Simulation summary

We ran r2SCAN on interstitial C at the C core of the Frank partial of vacancy type in SiC (P6_3mc) (4H polytype, Burgers vector 1/4[0001], line along ⟨11-20⟩, fault plane (0001), lowest core structure found, one defect per 12.3 Å of line) and found that its core-centre distance of the minimum-energy site, charge 0 is 1.9 Å and its ΔV/V (Voronoi) of its most favorable site in the clean core (q = 0) is 1.1 %. We ran r2SCAN on the N vacancy at the threading edge (a-type) dislocation in GaN (P6_3mc) (Burgers vector 1/3⟨11-20⟩, line along [0001], glide plane (1-100), core structure: 8 ring, one defect per 10.4 Å of line) and found that its core-centre distance of the minimum-energy site, charge +1 is 0.3 Å and its ΔV/V (Voronoi) of its most favorable site in the clean core (q = +1) is 4.4 %.